formula  system  theory  remark  layer-resolved ECoN averaged over both slab faces, cation layer 1 from the surface  layer-resolved ECoN averaged over both slab faces, cation layer 2 from the surface  layer-resolved ECoN averaged over both slab faces, cation layer 3 from the surface  layer-resolved ECoN averaged over both slab faces, cation layer 4 from the surface  layer-resolved ECoN averaged over both slab faces, cation layer 5 from the surface
freestanding rutile-type TiO2 (P42/mnm) nanosheet with (001) faces and a thickness of 10 cation layers  (2×2) surface cell of 84 Å², 4 HF adsorbed per side  r2SCAN+rVV10  not checked against measurements  4.6  5.3  5.6  5.8  5.8